Simulation summary

Crystal, Space group, System, Method, Remark, Result
HfO2, Pca21, "N on O's site next to N on O's site, charge +1, spin 1/2, on the O site with 3 Hf at a mean 2.10 Å and the O site with 3 Hf at a mean 2.10 Å, about C1 symmetry", r²SCAN on HSE06 geometries, the electron may be partly the host's own, N↑ − N↓ summed over all Hf atoms 0.07 electrons; N↑ − N↓ summed over all N atoms 0.84 electrons; N↑ − N↓ summed over all O atoms 0.09 electrons
HfSiO4, I41/amd, "vanadium (V, which isn't a vacancy) on Hf's site, charge 0, spin 1/2, about D2d symmetry", DD-PBE0 on HSE06 geometries, -, N↑ − N↓ summed over all Hf atoms 0.00 electrons; N↑ − N↓ summed over all O atoms -0.06 electrons; N↑ − N↓ summed over all Si atoms 0.00 electrons; N↑ − N↓ summed over all V atoms 1.05 electrons